Calculated properties

Within r2SCAN+rVV10, the removal of one surface atom as SiCl(g) on H-terminated Si(111) (one H per top Si atom) with 7.8 H per nm² replaced by Cl (1.15 nm² slab cell) (remark: not checked against measurements; an upper bound) is found to have a removal energy at the easiest site found, with any ligands taken from the surface of 6.27 eV.